Calculated properties

[transition-state theory on optB88-vdW//r2SCAN+rVV10] Cu (111), bare, methoxo(methyl)bis(methylcyclopentadienyl)hafnium adsorbed on a full inhibitor layer of butylphosphonic acid (bound by BuPO3H2 → PC4H10O3* + ½ H2; 5.4 per nm²), less one molecule per cell,, 1.48 nm² cell (remark: not checked against measurements; the reference layer relaxed to a lower form; with estimated vibrations): log10 of the rate constant of molecular desorption in s⁻¹ (150 °C) = 10.3, log10 of the rate constant of molecular desorption in s⁻¹ (250 °C) = 12.0, log10 of the rate constant of molecular desorption in s⁻¹ (350 °C) = 13.0
[ωB97M-V//ωB97X-D3(BJ)] gas-phase protolysis Ni(CH2CHCH2)Cp + HI → Ni(CH2CHCH2)I + CpH (remark: this method missed its lab check on transition metals' reaction enthalpies): reaction enthalpy at 298 K = 25.7 kJ/mol, Gibbs energy of reaction at 100 °C and 1 bar = 9.6 kJ/mol, Gibbs energy of reaction at 200 °C and 1 bar = 5.6 kJ/mol, Gibbs energy of reaction at 300 °C and 1 bar = 1.8 kJ/mol, Gibbs energy of reaction at 400 °C and 1 bar = -1.8 kJ/mol
[transition-state theory on rev-vdW-DF2//r2SCAN+rVV10] bare Ru(0001), tetrakis(dimethylamido)hafnium adsorbed on a full inhibitor layer of benzenethiol (bound by PhSH → C6H5* + S* + ½ H2; 1.9 per nm²), less one molecule per cell,, 1.57 nm² cell, gas at 10 Pa (remark: not checked against measurements; with estimated vibrations): log10 of the equilibrium fractional coverage by the intact molecule, ignoring reactions (250 °C) = -5.9
[harmonic transition-state theory on rev-vdW-DF2] reaction of adsorbed HCOOH with adsorbed Cl to give adsorbed HCOO and adsorbed HCl on Mo(110) pre-covered with 5.3 Cl atoms per nm², 1.12 nm² cell (remark: this method missed its lab check on clean surfaces' barriers; the layer rearranges into a higher form than its reference, and a lower one may exist; only an estimate, as no saddle converged): log10 of the forward rate constant in s⁻¹ (200 °C, per site at unit coverages) = 4.5, log10 of the forward rate constant in s⁻¹ (300 °C, per site at unit coverages) = 6.0, log10 of the forward rate constant in s⁻¹ (400 °C, per site at unit coverages) = 7.0
[rev-vdW-DF2] CHC* dissociation into CH* and C* on Ir(211): C-C distance in the transition state (breaking bond) = 2.28 Å, magnitude of the transition state's imaginary frequency (rigid slab) = 255 cm-1, net Bader charge on the adsorbate in the transition state = -0.67 e, zero-point correction to the forward barrier = -0.06 eV
[optB88-vdW//rev-vdW-DF2] the reaction AlH(CH3)2F* → Al(CH3)2F* + H* on Al-terminated RuAl(100) precovered with 13.0 F per nm², 1.07 nm² cell (remark: the same calculation in rev-vdW-DF2 missed its lab check on clean surfaces' barriers; the layer rearranges into a higher form than its reference, and a lower one may exist; an adsorbed state may be short-lived; the surface itself rearranges; no saddle, and the path may rise further): energy of the proposed path's top above the separately adsorbed products = 0.14 eV
[HSE06 on r2SCAN+rVV10 geometries] Ti-doped wurtzite Al0.75Sc0.25N with Ti on 18.8% of cation sites and charge-compensating vacancies on 6.25% of cation sites, stress-free, one quasi-random Al24Sc12Ti9N48 cell (remark: this method missed its lab check): calculated band gap (counting any defect levels) = 2.84 eV
[B2GP-PLYP-D3(BJ)//ωB97X-D3(BJ)] the gas-phase dissociative ionization e⁻ + CHF2OCH3 → CHF2⁺ + OCH3 + 2 e⁻, parent molecule: difluoromethyl methyl ether (remark: this method's mean absolute error is over its lab check's limit): thermochemical threshold energy at 0 K = 12.93 eV
[LAK on r2SCAN geometries] amorphous indium gallium zinc oxide with an atomic ratio of In:Ga:Zn = 1:3:6, Zn atom (neighbours O at 1.94, 2.00 and 2.03 Å; H at 1.67 Å; nearest metal Zn at 2.75 Å; 1.67 Å from the defect) at an O vacancy holding one H (charge +1; as H on metal; the missing O was bonded to 1 Ga and 3 Zn; nearest metals Zn at 1.8 Å, Zn at 1.9 Å, Zn at 2.3 Å, Ga at 2.8 Å and Zn at 3.3 Å) (remark: such values missed their lab check; a learned potential made the glass): quadrupole coupling C_Q of ⁶⁷Zn = 18.6 MHz, field-gradient asymmetry η = 0.62
[HISS] one N atom replacing one O atom in amorphous In-Ga-Zn oxide (In:Ga:Zn atomic ratio 3:1:2), at an O site originally bonded to Ga at 1.88 Å, Zn at 2.01 Å, In at 2.10 Å, In at 2.16 Å (remark: a learned potential made the glass; not checked against measurements, and a related check on crystals missed; a single hole may be bound too weakly; one site in one model; may include the glass's own relaxation): effective correlation energy U = -1.58 eV
[r2SCAN+rVV10] In-substituted wurtzite AlN (16.7% cation-site substitution), (0001) film at +1% biaxial strain, one quasi-random Al40In8N48 cell, single domain (remark: not checked against measurements): elastic constant C11 = 349 GPa, elastic constant C12 = 122 GPa, elastic constant C13 = 104 GPa, elastic constant C33 = 336 GPa, elastic constant C44 = 107 GPa
[rev-vdW-DF2//r2SCAN+rVV10] Hf(NEt2)4 adsorbed on amorphous Si3N4 with 4.3 NH2 and 4.3 NH per nm², coverage 0.43 per nm², intact (remark: not checked against measurements; one small patch, and a learned potential made the glass; the surface is metastable, as it has a lower form): adsorption energy (negative if bound) = -0.96 eV
[rev-vdW-DF2] clean TiN(100) surface, ordered monolayer of the phosphonic acid C12H27O3P (R-PO(OH)2 → RPO3* + H2, R = dodecyl), 3.2 molecules per nm², 2 per cell (remark: not checked against measurements): reaction energy per molecule (from the uncoated surface and the gas, negative if favourable) = -3.90 eV, reaction energy per area (from the uncoated surface and the gas, negative if favourable) = -12.5 eV/nm², work function of the uncoated surface = 3.18 eV
[ωB97M-V//ωB97X-D3(BJ)] loss of one Si atom from Si(SiH3) to give SiH3 in the gas phase (remark: not checked against measurements): bond dissociation energy at 0 K = 2.54 eV
[HSE06 on r2SCAN geometries] amorphous InGaZnO4 of low density (5.53 g/cm³), Ga atom (bonded to 4 O at 1.82 to 1.86 Å), defect-free, quenched sample 1 (remark: such values missed their lab check; a learned potential made the glass): quadrupole coupling C_Q of ⁷¹Ga = 12.5 MHz
[r2SCAN-D4//ωB97X-D3(BJ)] gas-phase dissociative ionization e⁻ + TaEtCl3 → TaEtCl2 + Cl⁺ + 2 e⁻ (remark: not checked against measurements; a ground state's spin is unsure): thermochemical threshold energy at 0 K = 17.77 eV
[transition-state theory on optB88-vdW//r2SCAN+rVV10] amorphous SiO2 with a methylated surface, used as a model of SiOCH, having 2.8 Si-CH3 and 1.4 OH per square nanometer, reaction O-H* + MoO2Cl2 → O-MoO2Cl* + HCl at a full inhibitor layer of acetylacetone (enol) (bound by Hacac + OH* → C5H7O2* + H2O; 0.7 per nm²), 1.45 nm² cell, gas at 10 Pa (remark: not checked against measurements; one patch of a glass that a learned potential made; the slab may have a lower form; with estimated vibrations): Arrhenius activation energy of the reaction from the adsorbed state (400 °C) = 1.89 eV, log10 of the rate constant of the reaction from the adsorbed state in s⁻¹ (400 °C) = -1.8, log10 of the reverse rate constant in s⁻¹ (400 °C) = 4.7, log10 of the rate constant of desorption of the gaseous product in s⁻¹ (400 °C) = 12.5, log10 of the reaction probability per collision (400 °C) = -14.7
[rev-vdW-DF2] CH3N(CH2)CH3 adsorbed on Co(0001): net Bader charge on the adsorbate = -0.22 e, work function change on adsorption (one adsorbate per 0.85 nm²) = -1.34 eV, highest harmonic wavenumber of the adsorbate = 3019 cm-1
[CCSD(T)//ωB97X-D3(BJ)] vapor-phase elimination of atomic I from POI2 to give POI (remark: not checked against measurements): bond dissociation energy at 0 K = 0.50 eV
[r²SCAN] wurtzite GaN (P63mc, hexagonal), Be-H pair (Be_Ga–H_i), charge 0, C3v symmetry: bond length H-N (at the defect) = 1.011 Å, distance H···N (to the nearest acceptor that the defect's H faces) = 2.491 Å, mean distance from Be to 3 N neighbours (for the defect's Be) = 1.704 Å, net spin moment = 0 μB
[transition-state theory on r2SCAN+rVV10] amorphous Al2O3 surface bearing 7.2 OH groups per nm², reaction O-H* + MoCl5 → O-MoCl4* + HCl at a full inhibitor layer of 1-octanethiol (bound by OctSH + OH* → C8H17S* + H2O; 4.5 per nm²), less one molecule per cell,, 1.11 nm² cell, gas at 10 Pa (remark: not checked against measurements; no saddle was found; one patch of a glass that a learned potential made; the products lie above the transition state; the slab has a lower form; with estimated vibrations): log10 of the net rate per site in s⁻¹, ignoring competing reactions (250 °C) = -5.8, log10 of the net rate per site in s⁻¹, ignoring competing reactions (400 °C) = -4.1, log10 of the net rate per site in s⁻¹, ignoring competing reactions (550 °C) = -3.1
[HSE06] substitutional Hf on the W site next to Se vacancy in freestanding 2H-WSe2 monolayer (remark: such sites, shapes and spins missed their lab check): Bader charge of the Hf atom (charge -1) = 1.78 e, net spin moment (charge -2) = 0.0 μB, distance from the Hf atom to its nearest neighbour, Se (charge -2) = 2.62 Å, Bader charge of the Hf atom (charge -2) = 1.78 e
[r2SCAN+rVV10] cerium-doped tetragonal-phase HfO2 (P42/nmc), doping level 6.25% of cation sites, clamped to the polar phase's (111) plane at +1% biaxial strain, in its own lowest orientation, one quasi-random Hf30Ce2O64 cell (remark: the tetragonal cell is distorted, and is tetragonal only on average; the atoms moved further after the cell was relaxed, which leaves some stress): effective coordination number of Ce = 7.4, mean bond length of Ce = 2.295 Å, effective coordination number of Hf = 6.4, mean bond length of Hf = 2.126 Å, effective coordination number of O = 3.2, mean bond length of O = 2.136 Å
[HSE06 on r2SCAN geometries] amorphous indium gallium zinc oxide with an atomic ratio of In:Ga:Zn = 2:2:1, O atom (bonded to 3 In at 2.02 to 2.32 Å), defect-free, quenched sample 3 (remark: such values missed their lab check; a learned potential made the glass): quadrupole coupling C_Q of ¹⁷O = 4.72 MHz
[transition-state theory on r2SCAN+rVV10] H-covered 4H-SiC(000-1) with bilayer steps, reaction NH3(g) + H* → NH2* + H2(g) (exchange with a surface group; the two bonds swap partners) at a surface Si atom at a step's edge, 2.62 nm² cell (remark: not checked against measurements): log10 of the rate of crossing the barrier in s⁻¹ (from the gas at 1 Torr, per free site, 1100 °C) = -4.6, log10 of the rate of crossing the barrier in s⁻¹ (from the gas at 1 Torr, per free site, 1350 °C) = -3.1, log10 of the rate of crossing the barrier in s⁻¹ (from the gas at 1 Torr, per free site, 1600 °C) = -2.1
[rev-vdW-DF2] near-surface Cl diffusion into the Si-terminated NiSi2(111) slab, 2.0 Cl atoms/nm², from its most stable site on the surface to that up to 2.58 Å deep (remark: not checked against measurements; a lower route may have been missed; the saddle leads to a state with a displaced host atom): overall barrier (without zero-point energy) = 5.69 eV
[HISS] wurtzite ZnO (P63mc), Rh on Zn's site, net spin 2 μB at charge +1 and 3 μB at charge 0 (remark: a lower electronic state was found; such values missed their lab check): vertical photoionization energy (electron release from charge 0) = 3.23 eV, vertical emission energy if radiative (hole capture at charge 0) = 0.23 eV
[r2SCAN-D4/SMD//B3LYP-D4] aqueous-phase Si–N bond cleavage by H2O, aided by H3PO4, in the SiO_xN_y model cluster Si(OSiH3)(NH2)2-NHSiH3, 3 further explicit waters, etchant at 1 mol/L, associative path (remark: this method missed its lab check; no saddle was found, so a constrained structure stands in for it): Gibbs energy of the first transition state relative to the separated reactants (Si-O forms, 25 °C) = 23.0 kJ/mol
[r2SCAN+rVV10] bare Rh(111) facet, reaction C5H5* + H* → CpH (ligand's removal by adsorbed hydrogen; following CpH → C5H5* + H*), 0.99 nm² cell (remark: r2SCAN+rVV10's magnetism here may be an artefact): zero-point correction to the activation barrier = 0.00 eV, zero-point correction to the reaction energy (to the separated products) = 0.11 eV
[rev-vdW-DF2 on r2SCAN+rVV10 geometries] amorphous SiOCN with 11% H (modelled as Si40O40N18C10H14), reaction Si-O + HF → Si-F + H-O of one molecule with one Si-O bond, at one 1.65 Å bond picked for a low transition state, with the attacked Si bonded to 1 O, 2 N and 1 C, and the leaving O to 2 Si at an angle of 121° to the bond (remark: not checked against measurements; the glass is a bond-switching model): energy of the molecule beside the bond before it reacts (relative to the free gas and the empty glass) = -0.58 eV
[CCSD(T)//PBE0-D3(BJ)] gas-phase reaction BMe2(OEt) → BMe(OEt) + Me (remark: not checked against measurements): bond dissociation enthalpy at 298 K = 424.5 kJ/mol
[r²SCAN] wurtzite AlN with Sc on 41.7% of the cation sites, with the dopants confined to every second basal plane, stress-free, Al28Sc20N48 cell: static permittivity perpendicular to c (at fixed strain) = 10.13, static permittivity along c (at fixed strain) = 11.86